Calculated properties

At the RPBE ΔSCF on r2SCAN+rVV10 geometries level, a surface Ta atom (bonded to 4 N, and to C of the adsorbate; 0.7 Å below the adsorbate-free surface's top heavy atom; one of 2 alike) beside reacted CF (split into C (on N and Ta) and F (on Ta)) on clean cubic TaN(100) in a distorted geometry (adsorption density 0.65 nm⁻²) (remark: its lab check passed, but had no case like this; the thin slab distorts; the surface is metastable, as it has a lower form; the slab is probably too thin, so it may be 0.4 eV off; other products may be lower) shows a binding energy offset of the tantalum 4f7/2 photoemission peak from the substrate's own peak of -0.43 eV.